Formula; Symmetry; Functional; Result
Sc2MgIr5B2; P4/mbm, #127; r2SCAN meta-GGA; "interband ε2 (3 eV) 15; interband ε2 (5 eV) 12"
ordered Sr0.5Ca0.5YSe2; P2/m, #10; r2SCAN+rVV10; "unscreened plasma energy of free electrons 4.32 eV; least unscreened plasma energy over polarisations 3.58 eV; lowest plasmon 1.98 eV; width of clear window above plasmon 1.54 eV; plasmonic quality −ε1/ε2 at 633 nm 0.06; sunlight absorbed by an opaque piece 54 %"